At the an independent-particle absorption spectrum (r2SCAN, shifted to G0W0's gap) level, AlSbO4 [Cmm2] (gap: G0W0, wavelength: 589, thickness: 500) shows a calculated optical absorption edge minus bandgap of 2.29 eV, a refractive index at a wavelength of 589 nm of 1.84 and a Δn at 589 nm of 0.079.
According to an independent-particle absorption spectrum (r2SCAN, shifted to HSE06's gap), TiO2 [Pbcn] (gap: HSE06, wavelength: 589, thickness: 500) has a calculated optical absorption edge minus bandgap of 0.18 eV, a refractive index at a wavelength of 589 nm of 2.54 and a Δn at 589 nm of 0.111. When TiO2 (anatase, I41/amd) is measured, the refractive index is 2.55 (in air). When TiO2 (rutile, P42/mnm) is measured, the size of the birefringence is 0.287 (visible).
According to an independent-particle absorption spectrum (r2SCAN, shifted to HSE06's gap), Lu2HgS4 [Fd-3m] (gap: HSE06, wavelength: 589, thickness: 500) has a calculated optical absorption edge minus bandgap of 0.03 eV, a refractive index at a wavelength of 589 nm of 2.64 and a Δn at 589 nm of 0.000.
According to an independent-particle absorption spectrum (r2SCAN+rVV10, shifted to HSE06's gap), InS [P63mc] has a calculated optical absorption edge minus bandgap of 0.08 eV, a Δn at 589 nm of 0.231 and a refractive index at a wavelength of 589 nm of 2.77.
According to r2SCAN+U, MgTi2O4 [P41] (gap: own, wavelength: 589, thickness: 30) has a calculated optical absorption edge minus bandgap of 0.20 eV, a calculated Kane parameter Ep for the transition across the lowest direct bandgap of 0.00 eV, a refractive index at a wavelength of 589 nm of 1.96 and a Δn at 589 nm of 0.155.
According to an independent-particle absorption spectrum (r2SCAN, shifted to HSE06's gap), ordered Cd0.5Zn0.5As2 [F222] has a calculated optical absorption edge minus bandgap of 0.55 eV, a Δn at 589 nm of 0.068 and a refractive index at a wavelength of 589 nm of 4.57.